With PET-OMat-S (machine-learned potential), we obtain for Zn substituting for Mg (site 1 of 2) in Mg3In2Ge3N8 (space group P-4, No. 81) (1 in 6) an energy of substitution of 1.5 eV. Calculations on Ca substituting for K in beta-KP2SbSe6 (space group P2_1, No. 4) (1 in 4) with PET-OMat-S (machine-learned potential) yield an energy of substitution of -1.1 eV. Calculations on In substituting for Ag in intermetallic Au2Ag (space group Fddd, No. 70) (1 in 8) with BLYP (remark: doubtful: it includes the strain energy of another functional's geometry) yield an energy of substitution of -0.1 eV. With r²SCAN, we obtain for Ga substituting for B in Ta2FeB2 (space group P4/mbm) (1 in 12) an energy of substitution of 2.8 eV. With r²SCAN, we obtain for Re substituting for Ti in L21 TiCo2Al (1 in 8) an energy of substitution of 1.3 eV. Calculations on Co substituting for Rh (site 1 of 3) in lanthanum rhodium boride (La2Rh5B4) (space group Fmmm, No. 69) (1 in 15) with r²SCAN yield an energy of substitution of 1.2 eV. Calculations on In substituting for Zn (5-fold site) in BaPtZn3 (space group I4mm) (1 in 15) with r2SCAN+SOC yield an energy of substitution of -0.2 eV. Calculations on K substituting for Sr (next to 4 Rh and 4 Si) in ordered SrRhGe0.5Si0.5 (space group P4mm, No. 99) (1 in 8) with GGA-PBEsol yield an energy of substitution of 1.3 eV.